Simulation summary

natrochalcite-type RbH₃Cu₂S₂O₁₀ by r²SCAN (remark: not the ground state; doubtful) → hole mass (harmonic mean over directions) 2.999 m_e
SrCuSF (P4/nmm, No. 129) by PBEsol+D3(BJ) (remark: doubtful) → hole mass (harmonic mean over directions) 0.832 m_e
InGa₅P₆ (Pmm2, No. 25), [100], [010] shear strain component = +1.5% by PBEsol → hole mass (harmonic mean over directions) 0.225 m_e, energy relative to the unstrained cell 0.501 meV/atom, shear stress 0.506 GPa
ordered K₀.₇₅Rb₀.₂₅Cl₂F (I4/mmm, No. 139) by PBEsol (remark: doubtful) → hole mass (harmonic mean over directions) 2.142 m_e